{"compound": "Zr2SeS2", "space_group": "C2/m, #12", "system": "wavelength: 633, thickness: 200", "method": "DFT-PBEsol", "yellowness b*": 1, "chroma C*": 2, "share of sunlight that a flat surface absorbs [%]": 54, "transmittance of daylight through a film 200 nm thick [%]": 0.0, "width of the hyperbolic range of photon energy [eV]": 0.00, "contrast of the reflectance between polarisations at 633 nm [points]": 5}
{"compound": "rubidium tellurate (Rb2TeO4)", "space_group": "Fd-3m, #227", "method": "DD-r²SCANH with spin-orbit coupling", "excess of the least direct gap over the band gap by DD-r2SCANH [eV]": 0.19}